Formula, Space group, System, Theory, Remark, Result
TiNbCAs, P63mc, -, GAM, -, electronic density of states near the Fermi level (within about 0.4 eV) 0.332 states/eV per atom
hexagonal Y₅Ge₃ (yttrium germanide), "P6₃/mcm, #193", "substitutional cobalt impurity at the germanium site (Co_{Ge}), Co doping level: 16.7%", DFT (LDA), -, electronic density of states near the Fermi level (within about 0.4 eV) 0.801 states/eV per atom
hexagonal intermetallic SrCu, "P6₃/mmc, #194", "substitutional platinum impurity at the copper site (Pt_{Cu}) (site 2 of 2), 1 in every 16 substituted", mBEEF, -, electronic density of states near the Fermi level (within about 0.4 eV) 0.551 states/eV per atom
orthorhombic intermetallic Pd₇Ag₅, "Pmm2, #25", -, SOGGA, -, electronic density of states near the Fermi level (within about 0.4 eV) 0.879 states/eV per atom
tetragonal intermetallic Pt₂AuCu₅, "I4/mmm, #139", "neutral vacancy on the platinum sublattice (V_{Pt}), 32 atoms/cell", DFT (r2SCAN), -, electronic density of states near the Fermi level (within about 0.4 eV) 0.363 states/eV per atom
SrPdZnGe2, I-4m2, "In substituting for Pd, 1 in 5", r2SCAN+rVV10, -, electronic density of states near the Fermi level (within about 0.4 eV) 0.274 states/eV per atom
monoclinic Cu₂GeTe₃, "Cc, #9", "neutral vacancy on the tellurium sublattice (V_{Te}) (site 3 of 3), 36 atoms/cell", r2SCAN+SOC, -, electronic density of states near the Fermi level (within about 0.4 eV) 0.182 states/eV per atom
AlB2-type ZrB₂, -, "substitutional ruthenium impurity at the zirconium site (Ru_{Zr}), 1 in every 8 substituted", DFT-PBEsol, -, electronic density of states near the Fermi level (within about 0.4 eV) 0.232 states/eV per atom
TiNiSi-type SnPdLa, -, -, DFT (r2SCAN), -, electronic density of states near the Fermi level (within about 0.4 eV) 0.660 states/eV per atom
orthorhombic Sc₅Ga₂Si (scandium gallium silicide), "Fmmm, #69", "neutral scandium antisite on the gallium site (Sc_{Ga}), 32 atoms/cell", DFT-PBEsol, doubtful: it relaxed to a cell whose proportions differ from the given one's by over 8%, electronic density of states near the Fermi level (within about 0.4 eV) 1.126 states/eV per atom
monoclinic intermetallic TiNb₁₀, "C2/m, #12", "substitutional tantalum impurity at the niobium site (Ta_{Nb}) (site 1 of 5), 1 in every 30 substituted", DFT (r2SCAN), -, electronic density of states near the Fermi level (within about 0.4 eV) 1.406 states/eV per atom
orthorhombic intermetallic PtAg, "Pmmn, #59", "substitutional lead impurity at the silver site (Pb_{Ag}), 1 in every 16 substituted", HSE12s, -, electronic density of states near the Fermi level (within about 0.4 eV) 0.343 states/eV per atom
rhombohedral intermetallic Mo₂CrMn₃, "R-3m, #166", "neutral manganese antisite on the molybdenum site (Mn_{Mo}), 24 atoms/cell", MS1, doubtful, electronic density of states near the Fermi level (within about 0.4 eV) 1.011 states/eV per atom; spin polarisation of the electronic states near the Fermi level -6.63 %; M_tot per cell 8.829 μB; largest on-site spin moment 3.301 μB
Mg12In3Bi, P4/mmm, "neutral Mg vacancy (site 1 of 5), 32-atom cell", DFT (r2SCAN), -, electronic density of states near the Fermi level (within about 0.4 eV) 0.385 states/eV per atom
Al2B3As3Sb2, C2, -, hybrid DFT (HSE06), -, electronic density of states near the Fermi level (within about 0.4 eV) 0.030 states/eV per atom
Pd2AgCu5, I4/mmm, "neutral Pd vacancy, 32-atom cell", r2SCAN+D3(BJ)-ATM, -, electronic density of states near the Fermi level (within about 0.4 eV) 0.309 states/eV per atom
tetragonal intermetallic RuCoNiAl₃, "P4mm, #99", "substitutional silicon impurity at the aluminum site (Si_{Al}) (next to 6 Al, 4 Co and 4 Ni), 1 in every 12 substituted", DFT-PBEsol, -, electronic density of states near the Fermi level (within about 0.4 eV) 0.455 states/eV per atom; spin polarisation of the electronic states near the Fermi level 1.73 %; M_tot per cell 0.630 μB; largest on-site spin moment 0.201 μB
tetragonal intermetallic Ti₄Mo₃Al₉, "P4/mmm, #123", -, r2SCAN-L, -, electronic density of states near the Fermi level (within about 0.4 eV) 0.642 states/eV per atom
B2 CoAl, Pm-3m, -, SOGGA11, -, electronic density of states near the Fermi level (within about 0.4 eV) 0.559 states/eV per atom
tetragonal Cs₂MgPbP₂ (cesium magnesium lead phosphide), "P-4m2, #115", -, DFT-PBEsol, -, electronic density of states near the Fermi level (within about 0.4 eV) 0.216 states/eV per atom
orthorhombic intermetallic Ca₂MgCu₃Sn₄, "C222, #21", -, r2SCAN+SOC, -, electronic density of states near the Fermi level (within about 0.4 eV) 0.347 states/eV per atom
In9Ga2Sn, Pmmm, "neutral Ga vacancy, 24-atom cell", r2SCAN+SOC, -, electronic density of states near the Fermi level (within about 0.4 eV) 0.433 states/eV per atom
LaNpAu4Ge4, Cmmm, -, r2SCAN-L, -, electronic density of states near the Fermi level (within about 0.4 eV) 1.108 states/eV per atom
monoclinic Al₄Ga₂N₅As, "Cm, #8", "substitutional sulfur impurity at the nitrogen site (S_{N}) (site 2 of 5), 1 in every 10 substituted", DFT (r2SCAN), -, electronic density of states near the Fermi level (within about 0.4 eV) 0.116 states/eV per atom